| formula | space group | case | theory | remark | result |
|---|---|---|---|---|---|
| monoclinic magnesium zinc oxide MgZn2O3 | P21, no. 4 | neutral oxygen vacancy (V_O) (next to 4 Zn), 24-atom cell, from the pure elements | PBEsol | doubtful: it includes the strain energy of another functional's geometry | energy of formation 4.5 eV |
| orthorhombic Ti2HfCN2 | Immm, no. 71 | (010) surface, 8.8 Å film | PBEsol | - | electronic density of states near the Fermi level (within about 0.2 eV) 0.308 states/eV per atom |
| tetragonal ordered AlAs0.5Sb0.5 | P-4m2, no. 115 | neutral aluminum antisite on the arsenic site (Al_As), 32-atom cell, from the pure elements | PBE | doubtful: it includes the strain energy of another functional's geometry | energy of formation 3.0 eV |
| molybdenum disilicide | - | (001) thin film, about 8 Å thick | PBEsol | - | E_vac − EF 4.5 eV |
| SrLaI4 | C2/c | (001) surface, 9.3 Å film | PBEsol | - | electronic density of states near the Fermi level (within about 0.2 eV) 0.571 states/eV per atom |
| hexagonal Nb4C2PS | P-6m2, no. 187 | boron atom occupying a carbon lattice site (B_C), under +2.4% of biaxial strain in the (0001) plane, 1 in 8 | r2SCAN | - | electronic density of states near the Fermi level (within about 0.4 eV) 0.353 states/eV per atom |
| MoAs | I41md | (110) surface, 7.1 Å film | PBEsol | - | E_vac − EF 4.4 eV |
| CsGaS2-mC16 | - | (001) surface, 13.8 Å film | PBE | - | surface energy γ 0.4 J/m^2 |